formula & space group & system & functional & remark & result \\
\hline
Cu$_{2}$Ni$_{3}$Sn$_{2}$ & Cm, no. 8 & (010) face, 3.9 Å thick film & HISS & - & computed E$_{g}$ 0.00 eV \\
trirutile Ta$_{2}$VO$_{6}$ & - & $\mathrm{Lu_{Ta}}$ center, 1 of 8 replaced & OFR2 & not the ground state & M$_{tot}$ per cell 10 μB; highest spin magnetic moment among all atomic sites 2.163 μB \\
TiNbC & R3m & neutral Ti vacancy (site 1 of 2), 24-atom cell, from the pure elements & r²SCAN & - & energy of formation 4.18 eV \\
Co$_{3}$Ga$_{2}$Al$_{2}$ & R$\bar{3}$m, no. 166 & - & SevenNet-0 (machine-learned potential) & - & bulk modulus B 152 GPa \\
NbNi$_{2}$Al$_{5}$ & I4/mmm, no. 139 & (100) face, 7.9 Å thick film & MACE-MPA-0 (machine-learned potential) & - & surface energy per unit area 1.72 J/m² \\
Ru$_{2}$B$_{3}$ & P6$_{3}$/mmc, no. 194 & $\mathrm{Br_{B}}$ center (6-fold site), 1 of 24 replaced & r2SCAN+SOC & - & energy of substitution 7.34 eV \\
RhCo$_{2}$Ni$_{3}$Al$_{6}$ & P4/mmm, no. 123 & neutral $\mathrm{Vac_{Co}}$ center, supercell of 48 atoms & PBEsol & - & DOS within ~0.4 eV of E$_{F}$ 0.475 states/eV per atom; DOS spin polarization near E$_{F}$ 2.88 %; M$_{tot}$ per cell 2.189 μB; highest spin magnetic moment among all atomic sites 0.417 μB \\
BaPdI$_{4}$O$_{12}$ & P1, no. 1 & $\mathrm{F_{O}}$ center (site 4 of 12), 4.17% F doping & PBEsol & doubtful: the result may have an error that comes from the set-up or the analysis & highest spin magnetic moment among all atomic sites 0.137 μB \\
Mg3VO4 & Cmmm & Ta substituting for V, 1 in 4 & HSE06 & - & a-axis length 6.059 angstrom; b-axis length 8.536 angstrom; lattice constant c 2.964 angstrom; ⟨d$_{NN}$⟩ (dopant site, 6-fold coordination) 2.214 angstrom; ΔV/V (per-atom volumes) 1.375 % \\
Zr$_{8}$MoWGe$_{6}$ & I$\bar{4}$2m, no. 121 & - & r²SCAN & - & DOS within ~0.4 eV of E$_{F}$ 0.543 states/eV per atom; G$_{Hill}$ 77.55 GPa; aggregate Young's modulus Y (VRH) 198.5 GPa; energy of mixing ΔE$_{mix}$ (reference states: Zr$_{4}$MoGe$_{3}$ and Zr$_{4}$WGe$_{3}$, both in space group I4/mcm) 0.019 meV per atom; ν$_{H}$ 0.280; longitudinal acoustic velocity (polycrystalline average) 5.589 km/s \\
half-Heusler TiIrAs & - & - & SevenNet-l3i5+D3(BJ) (machine-learned potential) & - & volume 17.2 A^3/atom \\
SnBiAs$_{3}$S$_{7}$ & Cm, no. 8 & - & r²SCAN & doubtful: it includes the strain energy of another functional's geometry & energy of mixing ΔE$_{mix}$ (reference states: SnBi$_{4}$S$_{7}$ and SnAs$_{4}$S$_{7}$, both in space group Cm) 14.57 meV per atom \\
CoNiCu & P4/nmm, no. 129 & - & r2SCAN+SOC & - & magnetization M 0.78 μ_B/atom \\
ordered ZrS$_{1.75}$Se$_{0.25}$ & Cm, no. 8 & sheet, 1-layer & HSE06+D3 & - & IP 6.91 eV \\
In3Ga3WO12 & R3 & neutral Ga-on-In antisite, 38-atom cell, from the pure elements & HSE06 & - & energy of formation -0.34 eV \\
Ni$_{4}$Zn & R$\bar{3}$m, no. 166 & neutral $\mathrm{Vac_{Ni}}$ center (next to 12 Ni), 35-atom supercell, Ni-rich conditions & r²SCAN & doubtful & energy of formation 1.63 eV \\
Sc3Ni3LiZn2Al3 & Imm2 & - & PET-OMat-S (machine-learned potential) & - & bulk modulus B 101 GPa \\
Sr$_{2}$CaP$_{4}$ & Cc, no. 9 & neutral $\mathrm{Vac_{Ca}}$ center, 28-atom supercell, referenced to the pure elements & r²SCAN & - & energy of formation 4.45 eV \\
ScHf$_{2}$Mn$_{9}$ & C2/m, no. 12 & - & PBEsol & doubtful: it relaxed to a cell whose proportions differ from the given one's by over 8% & DOS within ~0.4 eV of E$_{F}$ 1.345 states/eV per atom; DOS spin polarization near E$_{F}$ 7.54 %; highest spin magnetic moment among all atomic sites 0.864 μB \\
Fe3PtPd2 & Cmmm & neutral Pd-on-Fe antisite (next to 4 Fe, 6 Pd and 2 Pt), 36-atom cell & PBEsol & - & average nearest-neighbor outward relaxation at the defect site 0.029 angstrom; largest displacement magnitude among host-lattice atoms 0.064 angstrom \\
Pb$_{7}$S$_{3}$Se$_{4}$ & Cm, no. 8 & neutral $\mathrm{Se_{S}}$ center (site 2 of 3), supercell of 42 atoms & SCAN+rVV10 & - & computed width of the largest electronic gap close to E$_{F}$ 0.558 eV; computed electronic gap between occupied and empty levels 0.558 eV \\
α-caesium tetraiodocadmate & P2$_{1}$/m, no. 11 & $\mathrm{In_{Cd}}$ center, 1 of 4 replaced & r²SCAN & - & M$_{tot}$ per cell 1 μB; highest spin magnetic moment among all atomic sites 0.288 μB \\
IrSbTe & P2$_{1}$3, no. 198 & - & HSE06 & - & hole eff. mass (directional harmonic avg.) 0.257 m_e \\
In5AsSb4 & R-3m & - & PET-OMAD-S (machine-learned potential) & - & bulk modulus B 54 GPa \\
Mn$_{2}$Fe$_{4}$Ni & R$\bar{3}$m, no. 166 & (11$\bar{2}$0) face, 4.8 Å thick film & PBEsol & doubtful & DOS within ~0.2 eV of E$_{F}$ 1.420 states/eV per atom; DOS spin polarization near E$_{F}$ -0.61 %; highest spin magnetic moment among all atomic sites 3.151 μB \\
Y5CuGa4 & P4/mmm & (101) surface, 3.4 Å film & HSE06 & doubtful: it includes the strain energy of another functional's geometry & surface energy per unit area 1.33 J/m² \\
Sr$_{3}$Fe$_{2}$PbO$_{9}$ & P$\bar{3}$m1, no. 164 & - & r²SCAN & - & magnetization M 0.53 μ_B/atom \\
rock salt zinc monoxide & - & (110) face, 4.5 Å thick film & rigid-ion Morse (force field) & - & surface energy per unit area 1.98 J/m² \\
TaMoS$_{2}$Te$_{2}$ & Pm, no. 6 & sheet, 1-layer & HSE06 & doubtful: it includes the strain energy of another functional's geometry & ΔH$_{f}$ -0.67 eV atom⁻¹ \\
Y$_{2}$Co$_{3}$ZnGe$_{4}$ & C222, no. 21 & - & BEEF-vdW & - & DOS within ~0.4 eV of E$_{F}$ 0.714 states/eV per atom; DOS spin polarization near E$_{F}$ -16.02 %; highest spin magnetic moment among all atomic sites 0.834 μB \\
nickel(IV) oxide & P6$_{3}$mc, no. 186 & - & HSE06+D3 & - & computed lowest direct band-gap energy E$_{dir}$ 2.821 eV \\
La$_{2}$RhAl$_{4}$Ge$_{2}$ & I4/mmm, no. 139 & (100) face, 6.4 Å thick film & r²SCAN & - & computed E$_{g}$ 0.00 eV \\